Relaxed structures from a DFT study of NH3 adsorbed on Sc/Si-terminated ScSi(010) (axes c < a < b)

They can include metastable forms and reference structures, such as a clean host or a free molecule. Learned potentials proposed many of the starting structures, and made any amorphous part.

A slab (H3NSc32Si32), relaxed in rev-vdW-DF2 with the first 32 atoms held:
68
Lattice="10.8048 0 0 -0.896 10.7675 0 0 0 25" pbc="T T F"
Sc 0.619 0.673 6
Sc 6.022 0.673 6
Sc 3.096 3.365 6
Sc 8.499 3.365 6
Sc 0.171 6.057 6
Sc 5.574 6.057 6
Sc 2.648 8.749 6
Sc 8.051 8.749 6
Si 3.321 0.673 6.562
Si 8.723 0.673 6.562
Si 0.395 3.365 6.562
Si 5.798 3.365 6.562
Si 2.873 6.057 6.562
Si 8.275 6.057 6.562
Si -0.053 8.749 6.562
Si 5.35 8.749 6.562
Si 4.559 2.019 8.182
Si 9.961 2.019 8.182
Si 1.634 4.711 8.182
Si 7.036 4.711 8.182
Si 4.111 7.403 8.182
Si 9.514 7.403 8.182
Si 1.186 10.095 8.182
Si 6.588 10.095 8.182
Sc 1.858 2.019 8.744
Sc 7.26 2.019 8.744
Sc 4.335 4.711 8.744
Sc 9.738 4.711 8.744
Sc 1.41 7.403 8.744
Sc 6.812 7.403 8.744
Sc 3.887 10.095 8.744
Sc 9.289 10.095 8.744
Sc 4.556 2.016 10.94
Sc 9.961 2.02 10.94
Sc 1.635 4.709 10.939
Sc 7.039 4.714 10.94
Sc 4.113 7.402 10.939
Sc 9.516 7.405 10.938
Sc 1.183 10.092 10.937
Sc 6.587 10.095 10.939
Si 1.858 2.019 11.494
Si 7.258 2.022 11.506
Si 4.338 4.708 11.506
Si 9.738 4.71 11.494
Si 1.411 7.401 11.493
Si 6.812 7.403 11.494
Si 3.887 10.094 11.494
Si 9.288 10.096 11.493
Si 0.618 0.673 13.156
Si 6.021 0.668 13.156
Si 3.092 3.364 13.157
Si 8.504 3.366 13.158
Si 0.173 6.057 13.156
Si 5.575 6.061 13.158
Si 2.648 8.747 13.156
Si 8.051 8.75 13.156
Sc 3.314 0.666 13.564
Sc 8.727 0.669 13.57
Sc 0.396 3.365 13.575
Sc 5.8 3.367 13.644
Sc 2.868 6.061 13.569
Sc 8.281 6.064 13.564
Sc -0.053 8.749 13.573
Sc 5.35 8.749 13.575
N 5.757 3.277 15.982
H 5.905 2.308 16.282
H 4.843 3.583 16.333
H 6.476 3.855 16.427

A slab (H3NSc32Si32), relaxed in rev-vdW-DF2 with the first 32 atoms held:
68
Lattice="10.8048 0 0 -0.896 10.7675 0 0 0 25" pbc="T T F"
Sc 0.619 0.673 6
Sc 6.022 0.673 6
Sc 3.096 3.365 6
Sc 8.499 3.365 6
Sc 0.171 6.057 6
Sc 5.574 6.057 6
Sc 2.648 8.749 6
Sc 8.051 8.749 6
Si 3.321 0.673 6.562
Si 8.723 0.673 6.562
Si 0.395 3.365 6.562
Si 5.798 3.365 6.562
Si 2.873 6.057 6.562
Si 8.275 6.057 6.562
Si -0.053 8.749 6.562
Si 5.35 8.749 6.562
Si 4.559 2.019 8.182
Si 9.961 2.019 8.182
Si 1.634 4.711 8.182
Si 7.036 4.711 8.182
Si 4.111 7.403 8.182
Si 9.514 7.403 8.182
Si 1.186 10.095 8.182
Si 6.588 10.095 8.182
Sc 1.858 2.019 8.744
Sc 7.26 2.019 8.744
Sc 4.335 4.711 8.744
Sc 9.738 4.711 8.744
Sc 1.41 7.403 8.744
Sc 6.812 7.403 8.744
Sc 3.887 10.095 8.744
Sc 9.289 10.095 8.744
Sc 4.558 2.021 10.939
Sc 9.959 2.016 10.94
Sc 1.637 4.714 10.94
Sc 7.037 4.71 10.939
Sc 4.114 7.406 10.937
Sc 9.515 7.402 10.939
Sc 1.184 10.096 10.94
Sc 6.586 10.092 10.938
Si 1.855 2.022 11.506
Si 7.26 2.02 11.494
Si 4.335 4.711 11.494
Si 9.74 4.708 11.506
Si 1.41 7.403 11.494
Si 6.814 7.402 11.493
Si 3.886 10.096 11.493
Si 9.29 10.095 11.494
Si 0.618 0.669 13.159
Si 6.02 0.673 13.156
Si 3.101 3.367 13.157
Si 8.495 3.364 13.158
Si 0.172 6.062 13.156
Si 5.575 6.058 13.156
Si 8.051 8.748 13.156
Si 2.649 8.751 13.156
Sc 3.325 0.67 13.57
Sc 8.717 0.667 13.564
Sc 0.393 3.363 13.644
Sc 5.797 3.365 13.575
Sc 2.879 6.065 13.564
Sc 8.271 6.061 13.569
Sc -0.053 8.749 13.575
Sc 5.35 8.749 13.573
N 0.457 3.461 15.981
H 1.406 3.256 16.313
H 0.212 4.41 16.284
H -0.185 2.81 16.443
